Simulation summary

With PBEsol (partly with r²SCAN force constants) + T-matrix and Boltzmann transport, we obtain for a Cu_i center in B1 magnesia (charge +1, no free-carrier scattering, 1e20 defects/cm³, 300 K, relaxation-time approximation) (remark: the same calculation in r2SCAN missed its lab check on dopants that give free carriers; the defect's scattering is probably a little low; may not be converged in the phonon mesh; rough, as an atom is too loosely held to be harmonic) a 50% accumulation frequency of the lattice thermal conductivity of 6.3 THz and a phonon mean free path ℓ at which the normalised accumulated κ is 50% of 22 nm.